DFT results

Task: estimate the r2SCAN with semicore states result for an O atom (bonded to 1 Ga and 3 Zn at 1.92 to 2.08 Å) in low-density amorphous structure of InGaZnO$_4$ at 5.53 grams per cubic centimetre (defect-free, quenched sample 6) (remark: such values missed their lab check; a learned potential made the glass).
Answer: C_Q(¹⁷O) -1.85 MHz